Simulation summary

BLYP predicts that tetragonal PdPt5Fe2 (I4/mmm, no. 139) (remark: not the ground state) has a magnetization M of 1.1 Bohr magnetons per atom.